the reaction RuF5* + SiH3* → RuF4* + SiH3F* on Ru/Si-terminated CsCl-type RuSi(110) was studied in harmonic transition-state theory on rev-vdW-DF2 (remark: this method missed its lab check on barriers; the saddle has no imaginary mode on a rigid slab; further bonds break past the saddle), where its log10 k_fwd (s⁻¹ per site, unit coverages) at 200 °C equals 0.5, its log10 k_fwd (s⁻¹ per site, unit coverages) at 300 °C equals 2.1, its log10 k_fwd (s⁻¹ per site, unit coverages) at 400 °C equals 3.2 and its log10 of the site-normalized backward rate constant in s⁻¹ at unit coverages, 300 °C equals -7.3.
Within hybrid DFT (HSE06), a P-for-O substitution (P_O) in wurtzite BeO is found to have a closest phosphorus–beryllium distance, charge state 0 of 1.94 angstrom, an off-centre displacement of the P atom at charge 0 of 0.07 angstrom, a closest phosphorus–beryllium distance, charge state -1 of 1.91 angstrom and an off-centre displacement of the P atom at charge -1 of 0.01 angstrom.
Tricarbonyl(2,3-dimethylbutadiene)ruthenium adsorbed on a full inhibitor layer of acetylacetone (enol) (bound by Hacac + NH2* → C5H7O2* + NH3; 3.4 per nm²) on non-crystalline Si3N4 with 4.3 surface NH2 and 4.3 surface NH per square nanometer (A = 1.16 nm², P = 10 Pa) was studied in transition-state theory on optB88-vdW//r²SCAN+rVV10 (remark: not checked against measurements; one patch of a glass that a learned potential made; the slab has a lower form; with estimated vibrations), where its log10 of the equilibrium fractional coverage of the molecular (non-dissociated) precursor state at 250 °C, ignoring its reactions equals -7.9.
Within one-shot HSE06 on r²SCAN+rVV10 orbitals and geometries, a self-supporting (110)-cut sheet of orthorhombic HfO2 (polar space group Pmn2_1, No. 31) made up of 5 layers of cations (Miller indices referred to a 3.4 × 5.1 × 3.8 Å cell, 4 H2O adsorbed per 47 Å² surface cell on each side) (remark: not checked against measurements) is found to have an excess energy over the bulk monoclinic (P21/c) polymorph and free H2O molecules at 0 K of 58.1 meV per cation and a parent-crystal ΔE vs. bulk monoclinic (P21/c) of 136.2 meV per cation.